First-principles data

formula & space group & system & functional & remark & result \\
\hline
(101)-oriented Ti5RhSb2 surface & I4/mcm & d_slab = 6.9 Å & PBEsol & - & density of electronic states g(E) within roughly 0.2 eV on either side of the Fermi level 1.506 states/eV per atom \\
LuTlPo2 & R-3m & - & HSE06 & - & calculated E_g 0.87 eV \\
α-Ga4GeO8 & C2/m & P-on-O substitution (next to 1 Ga and 2 Ge), substituted fraction x = 1/24 & HSE06 & - & cell parameter a 12.19 Å; unit-cell edge length b 3.033 Å; lattice parameter c 9.605 Å; average distance from the dopant site to its 3 nearest neighbors 2.282 Å; ΔV_atom/V_atom 2.381 % \\
YScTi2V2Ir4 & C222 & - & HSE06 & - & calculated E_g 0.00 eV \\
Sr2Si2S5O & I4/mmm & - & WC & - & density of electronic states g(E) within roughly 0.4 eV on either side of the Fermi level 0.367 states/eV per atom \\
Ga2Al6As5Sb3 & Cm & neutral As vacancy (site 3 of 5), 32-atom cell & LDA & doubtful & M_tot per cell 0.000 μ_B; max. atomic spin moment m_s 0.000 μ_B \\
Ni5Ge & C2/m & - & r2SCAN & - & density of electronic states g(E) within roughly 0.2 eV on either side of the Fermi level 0.922 states/eV per atom; spin polarisation in the vicinity of the Fermi level -53.94 %; max. atomic spin moment m_s 0.489 μ_B \\
Ba2GeTe2F2 & P-4m2 & As substituting for Te, 1 in 8 & PBEsol & - & energy of substitution 1.16 eV \\
Ca2AgIn8 & P4/mmm & - & HSE06 & - & density of electronic states g(E) within roughly 0.4 eV on either side of the Fermi level 0.374 states/eV per atom \\
tau-Co23B6 & - & Si-on-Co substitution (next to 3 B), substituted fraction x = 1/23 & r2SCAN+rVV10 & doubtful: it includes the strain energy of another functional's geometry & energy of substitution -0.01 eV \\
ZrVS2Se2 & P-3m1 & N-on-S substitution, substituted fraction x = 1/8 & rev-vdW-DF2 & - & density of electronic states g(E) within roughly 0.4 eV on either side of the Fermi level 0.437 states/eV per atom; spin polarisation in the vicinity of the Fermi level 39.18 %; M_tot per cell 3.389 μ_B; max. atomic spin moment m_s 0.968 μ_B \\
HfZrMoN3 & P-6m2 & Ta-on-Zr substitution (site 1 of 2), substituted fraction x = 1/8 & PET-MAD-S 1.6 (machine-learned potential) & - & energy of substitution 1.23 eV \\